Simulation summary

compound; symmetry; theory; volume [Å³/atom]
Li2CuCo2O6; C2/m, No. 12; r²SCAN+U; 8.9
Cu5PdCl12; P-1; r²SCAN+rVV10; 21.6
SbPCl4F6; P4/n, No. 85; r²SCAN+rVV10; 19.0
TlAg2PtBr8; P-1, No. 2; r²SCAN+rVV10; 28.3
SeICl; P1, No. 1; r²SCAN+rVV10; 35.8
TiTaCo2; P4/mmm; r²SCAN; 13.9
Co2Sb3Te; Pm, No. 6; r²SCAN; 20.5
NbFe2; Fd-3m, No. 227; r²SCAN; 13.7